DFT results

- InGaZnO4 (amorphous, quench rate = 3 K/ps), Ga atom (bonded to 4 O; 3.81 Å from the defect) at an O vacancy (charge 0; the missing O was bonded to 1 In and 2 Ga; nearest metals Ga at 1.5 Å, Ga at 1.7 Å, In at 2.4 Å, In at 3.2 Å and Ga at 3.6 Å): r2SCAN (remark: such values missed their lab check; a learned potential made the glass) ⁷¹Ga quadrupole coupling constant (C_Q) 27.0 MHz, η_Q 0.43
- HfO2 (space group P21/c), baddeleyite structure, axes a < b < c, β = 100°: r2SCAN Bader charge of O (on the site beside 4 Hf and 2 O) -1.36 e, Bader charge of O (on the site beside 3 Hf) -1.30 e, Bader charge of Hf (on the site beside 7 O) 2.66 e
- monoclinic (P21/c) Hf0.5Zr0.5O2 with La on 3.12% of the cation sites, Ga on 3.12% of the cation sites and compensating vacancies on 1.56% of the O sites, stress-free, one quasi-random Hf15Zr15LaGaO63 cell: r2SCAN+rVV10 Bader charge of La (average) 2.13 e, Bader charge of Hf (average) 2.72 e, Bader charge of Zr (average) 2.68 e, Bader charge of Ga (average) 2.02 e, Bader charge of O (average) -1.35 e
- MoCl5(ads) → MoCl4(ads) + Cl(ads) on Mo(110) at a Cl precoverage of 5.3 nm⁻², 1.12 nm² cell: harmonic transition-state theory on RPBE//rev-vdW-DF2 (remark: the layer rearranges into a higher form than its reference, and a lower one may exist; the barrier may be too low, as DFT didn't follow the whole path) log10 of the probability of reaction per impinging gas molecule at 300 °C, provided the layer does not block it 0.0
- reaction Al(CH3)3* → Al(CH3)2* + CH3* on Al/Ni-terminated NiAl(110) precovered with 3.7 (Cp) per nm², 1.64 nm² cell: optB88-vdW//rev-vdW-DF2 (remark: the same calculation in rev-vdW-DF2 missed its lab check on clean surfaces' barriers; it may split as it lands; the barrier may be too high, as the path starts above the reactants' lowest state; the saddle has no imaginary mode on a rigid slab; the saddle is mainly another motion than the bond's breaking) activation energy from the adsorbed reactant 1.20 eV
- amorphous In-Ga-Zn oxide (In:Ga:Zn = 2:1:3), O atom (bonded to 1 In and 3 Zn; 3.40 Å from the defect) at interstitial H (charge -1; as a hydroxyl; nearest metals Zn at 2.5 Å, Zn at 2.5 Å, Zn at 2.6 Å, In at 2.7 Å and In at 2.7 Å): r2SCAN (remark: such values missed their lab check; a learned potential made the glass; metals trap two of the electrons, and in HSE06 such forms are almost never as stable as charge +1; includes a lasting rearrangement of the glass; the sign means little, as η is near 1) ¹⁷O quadrupolar coupling constant C_Q -2.83 MHz, η_Q 0.94
- the gas-phase dissociation MgCpBr → MgBr + Cp: ωB97M-V//ωB97X-D3(BJ) (remark: not checked against measurements) BDE(0 K) 3.62 eV
- short-circuited TiN(111)/wz-Zn0.67Mg0.33O(0001)/TiN(111) heterostructure with each electrode terminated by its N plane, 8 cation planes thick, ordered alloy with zigzag chains of the rarer cation, rock-salt TiN strained to fit the film, abrupt single-domain model, at the interface that the polarization points toward: r2SCAN+rVV10 (remark: not checked against measurements; the electrode is strained by up to 6.1%; an electrode reconstructed) out-of-plane separation Δz between the film's outermost cations and the electrode's terminating plane 1.92 angstrom, rumpling of the electrode's first atomic plane 0.05 angstrom, Q_Bader/A of the electrode's nearer half -4.33 e/nm², mean QTAIM charge of the outermost O atoms in the film -1.38 e, maximum protrusion of film oxygen beyond the film's outermost cations -0.66 angstrom
- otherwise H-covered 4H-SiC(0001) with bilayer steps, reaction PH2* → PH* + H* (decomposition of an adsorbed fragment; the group's H moves to a surface C atom that is two bonds from its site) at two neighbouring atoms of a step's edge (C-PH2 and bare C), 2.62 nm² cell: ωB97M-V//r2SCAN+rVV10 (remark: not checked against measurements) energy change of the reaction -1.13 eV
- 4-layer stack of H-MoTe2 in AbA CaC AbA BaB stacking, sites lettered from the bottom, anions in capitals: HSE06 on r2SCAN+rVV10 geometries (remark: not checked against measurements) change in average atomic-site electrostatic potential from layer 1 to layer 2 (numbered from the bottom up) 57.2 mV, change in average atomic-site electrostatic potential from layer 2 to layer 3 (numbered from the bottom up) -49.5 mV, change in average atomic-site electrostatic potential from layer 3 to layer 4 (numbered from the bottom up) -9.3 mV
- Ru(10-15) with adsorbed RuO2: detailed balance with unit sticking on r2SCAN+rVV10//rev-vdW-DF2 (remark: the same calculation in rev-vdW-DF2 missed its lab check on binding energies) common logarithm of the desorption rate coefficient k_des in s⁻¹ at 200 °C -56.9, common logarithm of the desorption rate coefficient k_des in s⁻¹ at 300 °C -43.9, common logarithm of the desorption rate coefficient k_des in s⁻¹ at 400 °C -34.8
- Si30C10O55H30 model of organosilicate glass (SiCOH) with a methyl-to-silicon ratio of 1:3, one H2 molecule, at one cell's bottleneck, in a ring of 13 Si and 13 O atoms, centred 1.55 Å from the nearest atom of the undisturbed glass, closest contact H to H 2.10 Å, at the transition state: r2SCAN+rVV10 (remark: the glass is a bond-switching model) highest harmonic vibrational wavenumber of the guest in the rigid glass 4430 cm^-1, harmonic wavenumber ν̃ of the 2nd highest guest mode in a rigid glass matrix 510 cm^-1, 3rd highest harmonic frequency of the guest (host atoms fixed) 340 cm^-1, harmonic vibrational frequency of the guest's 4th highest mode with the glass atoms frozen 230 cm^-1, harmonic vibrational frequency of the guest's 5th highest mode with the glass atoms frozen 220 cm^-1
- the aqueous equilibrium [Mg(H2O)6]²⁺ + C5H7O2⁻ ⇌ [Mg(C5H7O2)(H2O)4]⁺ + 2 H2O, ligand, in any protonation state: acetylacetonate: LC-ωPBE-D3(BJ)/SMD//B3LYP-D4 with no outer waters (remark: the same calculation in ωB97M-V/SMD missed its lab check; the method's mean absolute error on like measurements is 8.8 log units) base-10 logarithm of the binding constant K at 25 °C 12.9
- (001)-oriented SrRuO3/P4mm-PbZr0.5Ti0.5O3/SrRuO3 heterostructure with RuO2-terminated electrodes under short-circuit boundary conditions, 17 cation planes thick, ending in PbO, ordered alloy, cubic perovskite SrRuO3 strained to fit the film, abrupt single-domain model: LDA on r2SCAN+rVV10 geometries (remark: not checked against measurements; sensitive to spin) normal component of the electric field within the film (negative if directed against the polarisation) -3.1 MV/cm
- Al8Mo3 (space group C2/m), cell with β = 101°: PBEsol + defect scattering theory (remark: not checked against measurements; this defect holds the excess only below a site fraction of about 2e-11 at 400 °C; only the initial slope, as a whole at.% may add far less; may not be converged with the cell's size) residual resistivity per at.% of excess Al (dilute limit, with Mo vacancy as the compensating defect, at the 2a Mo site) 289 μΩ cm
- gaseous CH3C≡CH, name: propyne: ωB97X-D3(BJ) ZPE 1.532 eV, minimum harmonic frequency ω_min 356 cm^-1, highest harmonic vibrational frequency 3482 cm^-1